Simulation summary

PBEsol gives rutile SnO2 (+0.8% uniaxial strain along [001]) a lowest Γ-point phonon frequency excluding acoustic modes (imaginary reported as negative) of 105.5 1/cm.
PBE predicts that In4PAs3 [Amm2] has a lowest Γ-point phonon frequency excluding acoustic modes (imaginary reported as negative) of 44.29 1/cm.
SCAN gives orthorhombic TiSiO4 [Cmmm] a lowest Γ-point phonon frequency excluding acoustic modes (imaginary reported as negative) of -120.4 1/cm.
revPBE gives trigonal CrLiAsI [P3m1] a lowest Γ-point phonon frequency excluding acoustic modes (imaginary reported as negative) of 79.80 1/cm.
SevenNet-0+D3(BJ) (machine-learned potential) predicts that trigonal AlGaAs2 [P3m1] (+1% biaxial strain in the (0001) plane) has a lowest Γ-point phonon frequency excluding acoustic modes (imaginary reported as negative) of 73.22 1/cm.
PET-MAD-S 1.6 (machine-learned potential) predicts that tetragonal Ti2ZrN3 [I4/mmm] (-2% biaxial strain in the (001) plane) has a lowest Γ-point phonon frequency excluding acoustic modes (imaginary reported as negative) of 147.8 1/cm.
GFN1-xTB (tight binding) predicts that trigonal Al3P2As [P-3m1] has a lowest Γ-point phonon frequency excluding acoustic modes (imaginary reported as negative) of 107.8 1/cm.
r2SCAN predicts that trigonal Al2LaYO6 [P-3m1] has a lowest Γ-point phonon frequency excluding acoustic modes (imaginary reported as negative) of 104.7 1/cm.
PET-MAD-S 1.6+D3(BJ) (machine-learned potential) gives rhombohedral AuScF4 [R-3m] a lowest Γ-point phonon frequency excluding acoustic modes (imaginary reported as negative) of 74.27 1/cm.
PBEsol gives orthorhombic ZrSi [Cmmm] (on the lattice of TiSi) a lowest Γ-point phonon frequency excluding acoustic modes (imaginary reported as negative) of 197.8 1/cm.
PBE gives rhombohedral SnPbSe2 [R-3m] (on the lattice of PbSnS2) a lowest Γ-point phonon frequency excluding acoustic modes (imaginary reported as negative) of 72.02 1/cm.
PET-OMAD-S (machine-learned potential) predicts that InSe [I4/mcm] has a lowest Γ-point phonon frequency excluding acoustic modes (imaginary reported as negative) of -30.92 1/cm.